DFT results

Compound; Symmetry; System; Functional; Remark; Result
RuRh2Ga3; P4/mmm; neutral antisite Ru on the Rh sublattice, 24-atom simulation cell; rev-vdW-DF2; -; density of states within about 0.4 eV of the Fermi energy 0.397 states/eV per atom
rock-salt GaTe; Fm-3m; B substituting for Te, 6.25% B; r2SCAN; -; density of states within about 0.4 eV of the Fermi energy 0.343 states/eV per atom
KRbLiHgF6; F-43m; -; PBEsol; -; "crystal density 4.998 g/cc; avg. NN distance r_NN 2.229 Å; unit-cell edge length a 8.401 Å; avg. distance from Rb to its 12 NNs 2.971 Å; avg. distance from K to its 12 NNs 2.971 Å"
Y4Sc3(101) surface; I4/mmm; 3.4-Å-thick slab; r2SCAN; doubtful: it includes the strain energy of another functional's geometry; surface energy 1.19 J m-2
FeCo2(110) surface; C2/m; 6.8-Å-thick slab; HSE06; -; "density of states within about 0.2 eV of the Fermi energy 0.223 states/eV per atom; DOS spin polarization near E_F -8.12 %; largest single-site spin moment (m_max) 3.285 μ_B"
TiTa2NbC4(110) surface; P4/mmm; 4.4-Å-thick slab; PBEsol; -; density of states within about 0.2 eV of the Fermi energy 0.418 states/eV per atom
Nb5Cr4Fe; P4/mmm; -; PET-OMat-S (machine-learned potential); -; average volume per atom 14.8 Å3/atom
RuPN; Pmn21; -; MACE-MPA-0 (machine-learned potential); -; ΔH_f -0.07 eV atom⁻¹